Computed values

Task: estimate the HISS+SOC result for rhombohedral ZrHfCS (R3m).
Answer: average DOS within approximately ±0.4 eV of the Fermi level 0.121 states/eV per atom

Task: estimate the r2SCAN+rVV10 result for monoclinic VTa$_2$TiSi$_8$ (C2).
Answer: average DOS within approximately ±0.4 eV of the Fermi level 0.422 states/eV per atom

Q: What does HSE06 give for trigonal NbTaN (P-3m1)?
A: The average DOS within approximately ±0.4 eV of the Fermi level is 0.360 states/eV per atom.

Task: estimate the optPBE-vdW result for tetragonal CuRu$_2$Ti$_3$ (P4/mmm).
Answer: average DOS within approximately ±0.4 eV of the Fermi level 0.696 states/eV per atom

Q: What does rev-vdW-DF2 give for an Au-for-Hg substitution (Au$_\text{Hg}$) in tetragonal HgBa$_2$ (I4/mmm) (1 in every 9 substituted)?
A: The average DOS within approximately ±0.4 eV of the Fermi level is 0.932 states/eV per atom.

Q: What does OFR2 give for RuCu3Al6 (P3m1)?
A: The average DOS within approximately ±0.4 eV of the Fermi level is 0.219 states/eV per atom.

Task: estimate the HSE06 result for a neutral O interstitial in BaNi4Au8 (I4/mmm) (26-atom cell).
Answer: average DOS within approximately ±0.4 eV of the Fermi level 0.426 states/eV per atom

Q: What does MGGAC give for a neutral Sn vacancy defect (Vac$_\text{Sn}$) (4-fold site) in tetragonal Sn$_2$AgPdLa (P4/nmm) (calculated in a cell of 30 atoms)?
A: The average DOS within approximately ±0.4 eV of the Fermi level is 0.452 states/eV per atom.

Q: What does r²SCAN give for Cu substituting for Au in Au3In4 (I-43d) (1 in 12) (remark: doubtful)?
A: The average DOS within approximately ±0.4 eV of the Fermi level is 0.282 states/eV per atom.

Q: What does WC give for cubic AlRhLi$_2$ (F-43m)?
A: The average DOS within approximately ±0.4 eV of the Fermi level is 0.306 states/eV per atom.

Task: estimate the HISS result for an Ag-for-Rh substitution (Ag$_\text{Rh}$) in tetragonal Al$_5$Rh (I4/mcm) (25% Ag-doped).
Answer: average DOS within approximately ±0.4 eV of the Fermi level 0.215 states/eV per atom

Q: What does r²SCAN give for a Sb-for-W substitution (Sb$_\text{W}$) in α-tungsten diphosphide (1 in every 12 substituted)?
A: The average DOS within approximately ±0.4 eV of the Fermi level is 0.325 states/eV per atom.

Task: estimate the TM result for Nb substituting for Mo in TiMoNi2Al4 (Pmm2) (1 in 4).
Answer: average DOS within approximately ±0.4 eV of the Fermi level 0.696 states/eV per atom

Task: estimate the LAK result for neutral antisite Ca on the Al sublattice (Ca$_\text{Al}$) (12-fold site) in orthorhombic Al$_8$Mn$_4$Ca (Immm) (calculated in a cell of 26 atoms).
Answer: average DOS within approximately ±0.4 eV of the Fermi level 0.513 states/eV per atom, spin polarisation in the vicinity of the Fermi level -37.40 %, cell spin magnetic moment 21.71 Bohr magnetons and maximum local spin moment 3.018 Bohr magnetons

Task: estimate the PBEsol result for a Pb-for-Al substitution (Pb$_\text{Al}$) in rhombohedral Al$_2$NiSr (R-3m) (1 in every 16 substituted).
Answer: average DOS within approximately ±0.4 eV of the Fermi level 0.635 states/eV per atom

Q: What does mBEEF give for triclinic In$_3$Te$_2$S$_2$ (P-1)?
A: The average DOS within approximately ±0.4 eV of the Fermi level is 0.230 states/eV per atom.

Q: What does HSE06 give for Pb substituting for As in La2AsTe (R-3m) (25% Pb)?
A: The average DOS within approximately ±0.4 eV of the Fermi level is 0.322 states/eV per atom.

Q: What does PBEsol give for a neutral Ba vacancy defect (Vac$_\text{Ba}$) (site 1 of 2) in trigonal Fe$_2$ScBa$_3$O$_9$ (P-3m1) (calculated in a cell of 30 atoms)?
A: The average DOS within approximately ±0.4 eV of the Fermi level is 0.269 states/eV per atom, the spin polarisation in the vicinity of the Fermi level is -51.47 %, the cell spin magnetic moment is 12.01 Bohr magnetons and the maximum local spin moment is 2.120 Bohr magnetons.

Q: What does HSE06 give for a P-for-O substitution (P$_\text{O}$) in tetragonal MoLuRa$_2$O$_6$ (I4/mmm) (1 in every 18 substituted)?
A: The average DOS within approximately ±0.4 eV of the Fermi level is 0.266 states/eV per atom.

Task: estimate the r²SCAN result for Au substituting for Pt in TiCoPtCu (Pmmm) (1 in 8).
Answer: average DOS within approximately ±0.4 eV of the Fermi level 0.536 states/eV per atom

Q: What does r2SCAN+D3(BJ)-ATM give for a neutral Ca vacancy defect (Vac$_\text{Ca}$) (site 3 of 3) in tetragonal MgCa$_5$ (P4/mmm) (calculated in a cell of 24 atoms)?
A: The average DOS within approximately ±0.4 eV of the Fermi level is 1.033 states/eV per atom.

Q: What does mBEEF give for Ni substituting for Al in B2 CoAl (Pm-3m) (1 in 16)?
A: The average DOS within approximately ±0.4 eV of the Fermi level is 0.401 states/eV per atom.

Task: estimate the r²SCAN result for a Hf-for-Sc substitution (Hf$_\text{Sc}$) (next to 6 Cl) in rhombohedral Sc$_7$BCl$_{12}$ (R-3) (1 in every 14 substituted).
Answer: average DOS within approximately ±0.4 eV of the Fermi level 0.357 states/eV per atom

Q: What does PBEsol give for orthorhombic Ga$_4$PdPt$_3$Ba$_2$ (C222)?
A: The average DOS within approximately ±0.4 eV of the Fermi level is 0.537 states/eV per atom.